| Compound | Symmetry | Case | Theory | Remark | Result |
|---|---|---|---|---|---|
| HfZrO4 | Pc | La on Zr's site next to Sr on Hf's site, an ordered alloy | HSE | - | pairing energy ($\mathrm{La_{Zr}}^{0}$ + $\mathrm{Sr_{Hf}}^{0}$ → ($\mathrm{La_{Zr}}$-$\mathrm{Sr_{Hf}}$)$^{0}$, isolated defects minus complex) 0.38 eV; pairing energy ($\mathrm{La_{Zr}}^{-}$ + $\mathrm{Sr_{Hf}}^{0}$ → ($\mathrm{La_{Zr}}$-$\mathrm{Sr_{Hf}}$)$^{-}$, isolated defects minus complex) 0.33 eV; pairing energy ($\mathrm{La_{Zr}}^{-}$ + $\mathrm{Sr_{Hf}}^{2-}$ → ($\mathrm{La_{Zr}}$-$\mathrm{Sr_{Hf}}$)$^{3-}$, isolated defects minus complex) -0.17 eV |
| monoclinic HfO$_2$ | - | vacancy–F defect pair ($\mathrm{v_{Hf}}$–$\mathrm{F_{O}}$) | HSE | the host may rearrange around F_O–v_Hf(+2); a lower state of F_O–v_Hf(+2) may be missing; v_Hf(+1) can rearrange into a lower defect; the host may rearrange around v_Hf(+1); a lower state of v_Hf(+1) may be missing | pairing energy (Fermi level at the host's own trapped hole's level, isolated defects minus complex) -0.01 eV |
| α-quartz SiO$_2$ | - | H–P defect pair ($\mathrm{H_{i}}$–$\mathrm{P_{Si}}$) | HSE | - | pairing energy (Fermi energy at mid-gap, isolated defects minus complex) -0.33 eV; pairing energy (neutral defects, isolated defects minus complex) 3.86 eV |
| zincite (ZnO) | - | Si–Ag defect pair ($\mathrm{Si_{Zn}}$–$\mathrm{Ag_{Zn}}$) | r²SCAN | - | pairing energy ($\mathrm{Ag_{Zn}}^{0}$ + $\mathrm{Si_{Zn}}^{2+}$ → ($\mathrm{Ag_{Zn}}$-$\mathrm{Si_{Zn}}$)$^{2+}$, isolated defects minus complex) 0.42 eV; pairing energy ($\mathrm{Ag_{Zn}}^{-}$ + $\mathrm{Si_{Zn}}^{2+}$ → ($\mathrm{Ag_{Zn}}$-$\mathrm{Si_{Zn}}$)$^{+}$, isolated defects minus complex) 1.12 eV |
| monoclinic ZrO$_2$ | P2$_1$/c, monoclinic | Nb–La defect pair ($\mathrm{Nb_{Zr}}$–$\mathrm{La_{Zr}}$) | HSE | the host may rearrange around La_Zr–Nb_Zr(+2); the host may rearrange around La_Zr(+2) | pairing energy (Fermi level at the host's own trapped hole's level, isolated defects minus complex) 0.05 eV |
| InGaZnO$_4$ | P2/m, monoclinic | H–vacancy defect pair ($\mathrm{H_{i}}$–$\mathrm{v_{Zn}}$), ordered alloy structure | HSE | - | pairing energy ($\mathrm{v_{Zn}}^{2-}$ + $\mathrm{H_{i}}^{+}$ → ($\mathrm{v_{Zn}}$-$\mathrm{H_{i}}$)$^{-}$, isolated defects minus complex) 2.33 eV |
| theta-Al$_2$O$_3$ | - | N–Hf defect pair ($\mathrm{N_{O}}$–$\mathrm{Hf_{Al}}$) | HSE | the host may rearrange around Hf_Al–N_O(+3) | pairing energy (Fermi energy at the valence band edge, isolated defects minus complex) -1.58 eV |
| zinc blende BN | - | nitrogen–boron divacancy ($\mathrm{v_{N}}$–$\mathrm{v_{B}}$) | HSE | v_N can rearrange into a lower defect | pairing energy (Fermi energy at the valence band edge, isolated defects minus complex) 2.38 eV; pairing energy (Fermi energy at mid-gap, isolated defects minus complex) 3.47 eV; pairing energy (neutral defects, isolated defects minus complex) 5.44 eV |